According to rVV10, C18H10F2N2 (space group P21/c) (remark: without LO-TO splitting) has a maximum zone-center phonon frequency (no LO-TO splitting) of 3448 cm⁻¹.

According to SevenNet-0 (machine-learned potential), Ba₃SnTe₄ (space group Pmm2) (remark: without LO-TO splitting) has a maximum zone-center phonon frequency (no LO-TO splitting) of 113 cm⁻¹.

According to SevenNet-l3i5 (machine-learned potential), Co5B2 (space group C2/c) (remark: without LO-TO splitting) has a maximum zone-center phonon frequency (no LO-TO splitting) of 616 cm⁻¹.

At the PET-OMat-S (machine-learned potential) level, Cu₂Ag (space group C2/m) (remark: without LO-TO splitting) shows a maximum zone-center phonon frequency (no LO-TO splitting) of 223 cm⁻¹.

At the vdW-DF3-opt1 level, Li3PSe4 (space group I-42m) (remark: without LO-TO splitting) shows a maximum zone-center phonon frequency (no LO-TO splitting) of 418 cm⁻¹.

According to PBEsol, LaFeGa5 (space group P4/mmm) (remark: not the ground state; doubtful; without LO-TO splitting) has a maximum zone-center phonon frequency (no LO-TO splitting) of 244 cm⁻¹.

At the r2SCAN level, Ru₂FeAl (space group Fm-3m) (remark: not the ground state; without LO-TO splitting) shows a maximum zone-center phonon frequency (no LO-TO splitting) of 342 cm⁻¹.

At the MACE-MPA-0 (machine-learned potential) level, Pd₂Sn (space group Cmc2₁) (remark: without LO-TO splitting) shows a maximum zone-center phonon frequency (no LO-TO splitting) of 186 cm⁻¹.

According to SevenNet-l3i5 (machine-learned potential), Y₂CrPt₃Si₄ (space group P-4m2) (remark: without LO-TO splitting) has a maximum zone-center phonon frequency (no LO-TO splitting) of 357 cm⁻¹.

At the PET-OMAD-S (machine-learned potential) level, ordered RhIn₀.₂₅Al₀.₇₅ (space group P4/mmm) (remark: without LO-TO splitting) shows a maximum zone-center phonon frequency (no LO-TO splitting) of 343 cm⁻¹.

According to Stillinger-Weber (force field), HgZnSSe (space group R3m) (-3% biaxial strain in the (0001) plane) (remark: without LO-TO splitting) has a maximum zone-center phonon frequency (no LO-TO splitting) of 441 cm⁻¹.

According to PET-OMAD-S (machine-learned potential), MgTlAlTe₄ (space group I-4) (remark: without LO-TO splitting) has a maximum zone-center phonon frequency (no LO-TO splitting) of 315 cm⁻¹.

At the EAM (force field) level, Ni5Cu3 (space group Cmmm) (remark: without LO-TO splitting) shows a maximum zone-center phonon frequency (no LO-TO splitting) of 307 cm⁻¹.

According to LDA, L12 AgCu₃ (remark: without LO-TO splitting) has a maximum zone-center phonon frequency (no LO-TO splitting) of 261 cm⁻¹.

According to PET-OMat-S (machine-learned potential), V2WCr2 (space group R-3m) (remark: without LO-TO splitting) has a maximum zone-center phonon frequency (no LO-TO splitting) of 293 cm⁻¹.

At the MACE-MPA-0 (machine-learned potential) level, Sc₃PtAu₂ (space group P4/mmm) (remark: without LO-TO splitting) shows a maximum zone-center phonon frequency (no LO-TO splitting) of 203 cm⁻¹.